First-principles data

- SiGe (space group Cm), -3% [100] uniaxial strain: Tersoff (force field) ΔE vs. the undeformed cell 8.454 meV/atom, uniaxial stress σ (positive in tension) -4.155 GPa